First-principles data

| compound | case | method | remark | result |
|---|---|---|---|---|
| reaction Rh(cod)(Cp)* → Rh(cyclo[CCHCHCHCH])(cod)* + H* on Rh(100) | cod: 1,5-cyclooctadiene | RPBE//rev-vdW-DF2 | - | activation barrier from the adsorbed reactant 0.87 eV; energy of the transition state relative to the gas-phase reactant 0.59 eV |
| wurtzite AlN with Ca on 8.33% of the cation sites and Hf on 8.33% of the cation sites | (0001) film at +1% biaxial strain, one quasi-random Al40Ca4Hf4N48 cell, lowest unconstrained path found for polarization reversal in 48 formula units | r2SCAN+rVV10 | not checked against measurements | switching barrier 68.9 meV per formula unit |
| CO<sub>2</sub> adsorbed on a freestanding MoS<sub>2</sub> monolayer with one S vacancy per 16 top-layer S sites | undissociated, 0.72 molecules/nm² | r2SCAN+rVV10 | - | shortest nonbonded distance from adsorbate C to surface S 3.45 Å; largest change in C-O bond length on adsorption 0.002 Å |
| OH adsorbed on the Si-terminated CoSi<sub>2</sub>(111) surface pre-covered by 9.9 N nm⁻² | in-plane cell area 1.12 nm² | RPBE//rev-vdW-DF2 | the same calculation in rev-vdW-DF2 missed its lab check on clean surfaces; the surface itself rearranges; the layer rearranges into a higher form than its reference, and a lower one may exist; may include a further rebuilding of the surface | formation energy (against H2O(g) and H2(g)) -1.67 eV; change in adsorption energy from the clean surface (positive if weaker) -1.28 eV |